At the rev-vdW-DF2 level, the (010) face of ordered WGe0.5Si1.5 (No. 38) (film thickness 4.6 Å) shows a vacuum work function of 4.82 eV.
According to r²SCAN+D3(BJ), the (111) face of Cu3Au-type Au3Li (film thickness 6.9 Å) has a vacuum work function of 4.64 eV.
According to PBE+D3(BJ), an ultrathin sheet of CdI2-type PtSe2 (4-layer) has a vacuum work function of 4.75 eV.
According to PBEsol, the (001) face of Be3Cu (No. 12) (film thickness 12.8 Å) has a vacuum work function of 4.58 eV.
According to optB86b-vdW, the (11-20) face of millerite (NiS) (No. 160) (film thickness 18.8 Å) has a vacuum work function of 5.41 eV.
At the PBE level, the (100) surface of MnFeCo (Fmm2) (4.1 Å film) (remark: doubtful) shows a vacuum work function of 3.15 eV.
According to PBE, a thin film exposing the (0001) face of Ag (thickness ~7 Å, Cu replacing the outermost Ag atoms) has a vacuum work function of 4.51 eV.
According to LDA, the (010) face of NaCd (No. 59) (film thickness 7.8 Å) has a vacuum work function of 2.69 eV.
According to r²SCAN+D4, neutral v_Ga in a sheet of ordered In0.5Ga0.5S (supercell size: 36 atoms) (remark: doubtful) has a vacuum work function of 6.42 eV.
At the r2SCAN level, the (11-20) face of GaBP2 (No. 160) (film thickness 5.3 Å) shows a vacuum work function of 5.37 eV.
According to PBEsol, the (010) face of MnP-type PdSi (film thickness 10.4 Å) has a vacuum work function of 4.76 eV.
At the PBEsol level, the (11-20) face of θ-TaN (film thickness 5.9 Å) shows a vacuum work function of 4.43 eV. In the lab, TaN (phase not stated) shows a work function of 4.3 eV (film, approximate, gate metal).